First-principles data

According to r2SCAN, cesium substituting for barium (Cs$_{\mathrm{Ba}}$) in cubic perovskite BaZrO$_3$ (1/8 substitution) has a lattice parameter along the a axis of 4.214 Å, an average distance from the dopant site to its 12 nearest neighbors of 3.076 Å and a relative change in mean atomic volume of 0.639 %.

At the PBEsol+DMFT level, the (001) facet of CrPdAs [Pnma] (slab thickness = 11.3 Å) shows a long-time d-shell moment in the paramagnet (maximum over sites) of 3.973 Bohr magnetons and a largest equal-time local magnetic moment of any d shell of 4.122 Bohr magnetons.

According to HSE06, the (001) surface of ScPtAl [Pnma] (3.8 Å film) has a work function of 3.13 eV.

According to PBEsol, the (111) facet of VCo$_3$ [Pm-3m] (slab thickness = 10.0 Å) (remark: doubtful) has a DOS within ~0.2 eV of E$_F$ of 1.072 states/eV per atom, an electron spin polarization in an energy window around E$_F$ of -37.84 % and a largest atomic spin magnetic moment of 1.153 Bohr magnetons.

At the r2SCAN level, rhenium substituting for tungsten (Re$_{\mathrm{W}}$) in WAlO$_4$ [Cmmm] (1/4 substitution) (remark: doubtful: the cells may differ in a second way, such as a distortion that only some of them made, so their differences needn't come from the stated change) shows a DOS within ~0.4 eV of E$_F$ of 0.039 states/eV per atom, an electron spin polarization in an energy window around E$_F$ of 38.14 % and a largest atomic spin magnetic moment of 0.474 Bohr magnetons.

At the PBEsol+DMFT level, vanadium substituting for zirconium in Zr$_2$N$_2$O [Immm] ((100) biaxial strain ε$_∥$ = +3% (ordered-cell indexing), 25% V) shows a long-time d-shell moment in the paramagnet (maximum over sites) of 0.975 Bohr magnetons and a largest equal-time local magnetic moment of any d shell of 1.646 Bohr magnetons.

At the mTASK level, LuAlH$_6$ [Fm-3m] (remark: doubtful) shows a hole effective mass (harmonic mean over directions) of 0.829 m_0.

At the HSE12s level, tin substituting for nickel (Sn$_{\mathrm{Ni}}$) (4-fold site) in CuNi$_5$Se$_8$ [F-43m] (dopant: Sn, 5%) shows a DOS within ~0.4 eV of E$_F$ of 0.465 states/eV per atom.

At the vdW-DF level, the (10-10) facet of Cd$_6$Se$_5$Te [P31m] (slab thickness = 19.6 Å) shows an E$_{vac}$ − E$_{CBM}$ of 4.38 eV.

According to vdW-DF2, the (110) surface of ScRhPtZn [F-43m] (6.6 Å film) (remark: doubtful: it includes the strain energy of another functional's geometry) has an E$_{surf}$ of 1.00 J/m^2.

At the PBEsol level, the (10-10) facet of PdNi$_3$ [R-3m] (slab thickness = 3.7 Å) shows an average nearest-neighbor distance ⟨d$_{NN}$⟩ of 2.400 Å, a film thickness (nucleus to nucleus) of 2.883 Å and a shortest interatomic contact of 2.336 Å.

According to PBEsol, the (001) facet of ordered In$_{0.5}$Al$_{0.5}$Se [C2/c] (slab thickness = 7.4 Å) has an ionization potential (IP) of 4.76 eV.

According to HSE06, gallium substituting for silicon (Ga$_{\mathrm{Si}}$) (site 2 of 2) in MoSi$_3$C$_4$ [Pmm2] (dopant: Ga, 16.7%) has a DOS within ~0.4 eV of E$_F$ of 0.240 states/eV per atom.

At the r2SCAN level, ScAl5N6 [P-4m2] shows a theoretical largest energy gap near the Fermi level of 3.109 eV and a theoretical electronic gap between occupied and empty levels of 3.109 eV.

According to r2SCAN, Pb$_4$ZnCdSn$_2$Te$_8$ [I4/mmm] has a formation energy per atom of -0.36 eV per atom.

At the HSE06 level, the (100) facet of CaRuSn [P4/nmm] (slab thickness = 9.0 Å) (remark: doubtful: it includes the strain energy of another functional's geometry) shows an E$_{surf}$ of 1.26 J/m^2.

At the PET-OMat-S (machine-learned potential) level, TiNbNi$_2$ [Imma] shows a v$_t$ (polycrystal) of 2.787 km/s and a θ$_D$ from the mean sound velocity of 385.4 K.

At the r²SCAN+rVV10 level, silver substituting for germanium (Ag$_{\mathrm{Ge}}$) (site 3 of 3) in CaGe$_2$O$_5$ [P-1] (1/8 substitution) (remark: doubtful: it includes the strain energy of another functional's geometry) shows a ΔE$_{sub}$ of 7.97 eV.

According to HSE06, the (010) facet of Cu$_2$GeSe$_3$ [Cmc2$_1$] (slab thickness = 10.1 Å) has an E$_{vac}$ − E$_{CBM}$ of 4.16 eV.

At the r2SCAN level, a neutral lanthanum-on-silver antisite (La$_{\mathrm{Ag}}$) in La$_5$Ag$_2$Zn [I4/mcm] (32-atom supercell) shows a mean outward relaxation of the nearest neighbours around the defect of 0.085 Å and a maximum host-atom displacement Δr$_{max}$ of 0.286 Å.

At the PBEsol level, the (010) facet of ordered Hf$_{0.5}$Zr$_{0.5}$O$_2$ [Pc] (slab thickness = 10.1 Å) shows an average nearest-neighbor distance ⟨d$_{NN}$⟩ of 2.052 Å, a film thickness (nucleus to nucleus) of 9.258 Å and a shortest interatomic contact of 1.959 Å.

At the HSE06 level, chromium substituting for vanadium (Cr$_{\mathrm{V}}$) (site 2 of 2) in V$_4$InC$_2$As [P-6m2] (1/16 substitution) shows a ΔE$_{sub}$ of 2.22 eV.

According to r²SCAN+rVV10, Mo$_2$O$_2$Br$_3$Cl$_5$ [P1] has a ΔH$_{mix}$ relative to MoOBr$_4$ (I4) and MoOCl$_4$ (I4) of 3.026 meV/atom.

At the HISS level, nickel substituting for platinum (Ni$_{\mathrm{Pt}}$) (next to 2 Cu and 10 Pt) in Pt$_8$Cu [I4/mmm] (dopant: Ni, 12.5%) shows a DOS within ~0.4 eV of E$_F$ of 0.517 states/eV per atom, an electron spin polarization in an energy window around E$_F$ of -6.97 % and a largest atomic spin magnetic moment of 1.533 Bohr magnetons.

According to HSE06, a (0001) film of Ti6Bi2N (about 14 Å thick (on the ordered crystal's own axes)) has a theoretical band gap of 0.00 eV.

At the HSE12 level, Ta$_2$Se$_9$ [P-1] shows a theoretical largest energy gap near the Fermi level of 1.558 eV and a theoretical electronic gap between occupied and empty levels of 1.558 eV.

According to PBEsol, Hf$_3$Rh$_2$CuGaAl$_2$ [Cm] (remark: doubtful: the average over energy may be far from the value at the Fermi level itself, and can even change the other way) has a DOS within ~0.4 eV of E$_F$ of 0.378 states/eV per atom.

At the HSEsol level, the (110) facet of CuAuSn [F-43m] (slab thickness = 4.3 Å) shows a theoretical band gap of 0.00 eV.

According to PET-OMat-S (machine-learned potential), SrAg$_2$SiTe$_3$Se [P1] has a K$_0$ of 23 GPa.

According to r²SCAN+rVV10, a neutral bromine-on-yttrium antisite (Br$_{\mathrm{Y}}$) in a sheet of YBr$_3$ (supercell size: 32 atoms, chemical potential limit: Br-rich) (remark: doubtful: it includes the strain energy of another functional's geometry) has a ΔE$_f$ of 1.58 eV.

According to r2SCAN, Zr substituting for Pd in delafossite PdCoO2 [R-3m] (1 in 7) has a DOS within ~0.4 eV of E$_F$ of 0.212 states/eV per atom.

At the GAM level, Sr$_2$Au$_4$AgSn$_3$ [P-4m2] shows a DOS within ~0.4 eV of E$_F$ of 0.403 states/eV per atom.